* H-passivated Ge(100)-(2×1), each dimer atom bonded to one H, reaction Ge-H* + AlMe3 → Ge-Me* + AlHMe2 (ligand's swap with surface hydrogen), surface supercell of 1.28 nm²: r²SCAN+rVV10 new Ge-C bond length in the product 1.97 Å